Compound  System  Functional  Remark  Ni 2p3/2 binding energy shift relative to the substrate peak [eV]  Initial-state contribution to the Ni 2p3/2 core-level shift relative to the substrate peak [eV]  Final-state term of ΔEB(Ni 2p3/2) relative to the substrate peak [eV]
bare NiSi(010), in the setting Pnma, whose b is the shortest axis  surface Ni atom (bonded to 4 Si, and to W of the adsorbate; 0.1 Å above the adsorbate-free surface's top heavy atom) beside intact adsorbed W(NtBu)2(NMe2)2, coverage 0.44 per nm²  r2SCAN ΔSCF on r2SCAN+rVV10 geometries  its lab check passed, but had no case like this; the thin slab distorts; the surface is metastable, as it has a lower form; partly dissociated, with a bond stretched by over 18%  -0.43  -0.39  -0.04